First-principles data

formula; symmetry; case; method; remark; result
amorphous InGaZnO4 (cooled at 3 K/ps); -; "In atom (neighbours O at 2.15, 2.25, 2.26, 2.39 and 2.45 Å; nearest metal Ga at 3.10 Å; 1.84 Å from the defect) with the most spin in its sphere at an O vacancy (charge +1; the missing O was bonded to 3 In; nearest metals In at 1.8 Å, In at 2.3 Å, In at 2.4 Å, Ga at 2.9 Å and Ga at 3.5 Å)"; r²SCAN; "a learned potential made the glass; it may ionize in a larger cell; this form is never the stable one in HSE06"; "net s spin on the atom (in its PAW sphere) 0.137 electrons; net p spin on the atom (in its PAW sphere) 0.051 electrons; net d spin on the atom (in its PAW sphere) 0.003 electrons"
gas-phase ion-pair formation e⁻ + SiH3(CH2Ph) → SiH3⁻ + CH2Ph⁺ + e⁻; -; -; B2GP-PLYP-D3(BJ)//ωB97X-D3(BJ); not checked against measurements; thermochemical threshold energy at 0 K 9.05 eV
reaction MoHCp(CO)3* → MoCp(CO)3* + H* on Mo(110); -; -; rev-vdW-DF2; it probably has a faster way to split; "Mo-H distance in the transition state (breaking bond) 2.08 Å; magnitude of the transition state's imaginary frequency (rigid slab) 382 cm-1; net Bader charge on the adsorbate in the transition state -2.78 e; zero-point correction to the forward barrier -0.04 eV"
clean Ir(111) surface; -; "surface Ir atom (bonded to H and 9 Ir, and to S of the adsorbate; 0.1 Å above the adsorbate-free surface's top heavy atom; one of 2 alike) beside reacted H2S (split into S (on Ir) and 2 × H (on Ir)), coverage 0.98 per nm²"; r2SCAN ΔSCF on r2SCAN+rVV10 geometries; other products may be lower; "core-level Ir 4f7/2 binding energy (from the Fermi level, calibrated to one measured line) 60.61 eV; core-level Ir 4f7/2 binding-energy shift (relative to the substrate's own line) -0.20 eV; initial-state part of the Ir 4f7/2 shift (relative to the substrate's own line) -0.29 eV; final-state (screening) part of the Ir 4f7/2 shift (relative to the substrate's own line) 0.09 eV"
substitutional Rh on the Pd site in amorphous Pd80Si20; -; mean over sites; r²SCAN; "this method missed its lab check; a learned potential made the glass; other atoms move most in some hops; some hops don't start from their lowest state; some hops differ from the host atom's; only 2 sites gave a value; sites were chosen for an easy hop of the host's atom"; activation energy of the vacancy hop relative to Pd's own (barrier difference less binding) 0.05 eV
aqueous Si-N bond rupture in the Si(OSiH3)(NH2)2-NHSiH3 cluster model of Si oxynitride with F⁻ as the etching species; -; 3 further explicit waters, etchant at 1 mol/L, associative path; PBE0-D3(BJ)/SMD//B3LYP-D4; "this method missed its lab check; the change with temperature is unreliable; ωB97M-V's Si-N barriers are far below those from measured etch rates"; log10 of the Eyring rate per bond in s⁻¹ (80 °C, 1 mol/L of etchant) -0.4
hydroxylated tetragonal SrTiO3(001), SrO-ended, with 3.3 OH that bridge two Sr and 3.3 lattice OH per nm²; -; "surface Ti atom (bonded to 6 O; 3.6 Å below the surface's top heavy atom; one of 4 alike)"; HSE06 ΔSCF on r2SCAN+rVV10 geometries; "its lab check passed, but had no case like this; the real surface's full reconstruction is left out; the surface is metastable, as it has a lower form; its calibration, in a metal, may not carry over; less sure for a transition metal in a compound"; core-level Ti 2p3/2 binding energy (from the vacuum level, calibrated to one measured line) 460.95 eV
amorphous HfO2 with 6.7 OH per nm²; -; MoF6 adsorbed, 1.19 nm² cell; r2SCAN+rVV10; "not checked against measurements; includes a rearrangement of the surface; one patch of a glass that a learned potential made"; molecular adsorption energy (negative if bound) -2.63 eV
TiAlN2; I41/amd; W on Al's site, an ordered alloy; r²SCAN; not checked against measurements; solution energy (against bulk W and bulk Al) 1.74 eV
orthorhombic-phase (100) Hf0.5Zr0.5O2 on top of a-SiO2; -; "Si atom (bonded to 4 O at 1.58 to 1.67 Å; 1.5 Å from the defect's centre; 0.4 Å into the amorphous SiO2 from the interface) at an O vacancy (charge +2; 0.3 Å into the orthorhombic Hf0.5Zr0.5O2 from the interface) in a stack"; PBEsol ΔSCF on HSE06 geometries; "atoms' shifts narrowly missed their lab check; one small model of the interface; the alloy is an ordered stand-in; includes a wider rearrangement of the stack; atoms move off their sites; the defect has rebonded away from its first site; the frozen core made Si's shifts 12% too large in test molecules"; "core-level Si 2p binding-energy shift (relative to the mean line inside the amorphous SiO2 without the defect) -0.04 eV; initial-state part of the Si 2p shift (relative to the mean line inside the amorphous SiO2 without the defect) 0.51 eV; final-state (screening) part of the Si 2p shift (relative to the mean line inside the amorphous SiO2 without the defect) -0.55 eV"
amorphous indium gallium zinc oxide with an atomic ratio of In:Ga:Zn = 4:1:1; -; "In atom (neighbours O at 2.08, 2.11, 2.17, 2.23, 2.39 and 2.54 Å; nearest metal In at 3.22 Å; 6.06 Å from the defect) at an O vacancy (charge +1; the missing O was bonded to 3 In and 2 Zn; nearest metals In at 2.4 Å, Zn at 2.4 Å, In at 2.5 Å, Zn at 2.5 Å and In at 2.6 Å)"; r²SCAN; "not checked against measurements; a learned potential made the glass; it may ionize in a larger cell; this method's Ga and In couplings were 30 to 70% too small in two measured radicals; the isotropic part lacks core polarization; this form is never the stable one in HSE06"; "isotropic ¹¹⁵In hyperfine coupling 119 MHz; principal ¹¹⁵In hyperfine value (smallest in size) 118 MHz; principal ¹¹⁵In hyperfine value (middle in size) 118 MHz; principal ¹¹⁵In hyperfine value (largest in size) 122 MHz"
β-Si3N4(0001) with surface group densities of 6.0 nm⁻² for NH2 and 6.0 nm⁻² for NH; -; etch step (*N)2(*NH)Si(CH3) + HF(g) → (*N)2SiF(CH3)···*NH2 (HF adding across the Si-N back bond (to *NH)), 1.50 nm² cell; HSE06-D3(BJ)//r2SCAN+rVV10; -; "calculated gap of the thin slab with its surface states (before the step) 4.18 eV; highest occupied level of the slab (before the step, relative to vacuum) -4.92 eV; lowest unoccupied level of the slab (before the step, relative to vacuum) -0.74 eV; calculated gap of the thin slab with its surface states (at the transition state) 4.38 eV; calculated gap of the thin slab with its surface states (with the products adsorbed) 4.28 eV"
gas-phase reaction RhO2 → Rh + O2; -; -; optB88-vdW//PBE0-D3(BJ); "not checked against measurements; spin-orbit coupling is treated only roughly; a ground state's spin is unsure"; reaction enthalpy at 298 K 419.7 kJ/mol
isolated Ag⁰–Ba⁰ atom pair; -; lowest electronic state found, relative to the separate atoms; scalar-relativistic ωB97M-V; not checked against measurements; "interaction energy (1.4 Å apart) 49.33 eV; interaction energy (1.5 Å apart) 32.81 eV; interaction energy (1.6 Å apart) 21.92 eV; interaction energy (1.8 Å apart) 9.862 eV; interaction energy (2 Å apart) 4.298 eV; interaction energy (2.2 Å apart) 1.562 eV"
reaction NClBr2(g) + e⁻ → NBr2⁺(g) + Cl⁻(g) + e⁻; -; -; CCSD(T)//ωB97X-D3(BJ); not checked against measurements; thermochemical threshold energy at 0 K 7.58 eV
two-dimensional MoS2 monolayer; -; one impact of a neutral 35 eV Ar atom, incident along the normal, aimed at a point 0.1 Å from the middle of the widest gap between the top atoms, on a line that passes 1.73 Å from S at the top and 1.87 Å from S at the top, slab at 0 K, depths below the host's highest atom, negative above it; r2SCAN molecular dynamics; one trajectory, not a mean; "gain in potential energy (at 1 fs) -0.02 eV; gain in potential energy (at 6 fs) 0.15 eV; gain in potential energy (at 11 fs) 1.21 eV; gain in potential energy (at 16.2 fs) 4.93 eV; gain in potential energy (at 21.9 fs) 11.91 eV; gain in potential energy (at 28.8 fs) 16.26 eV"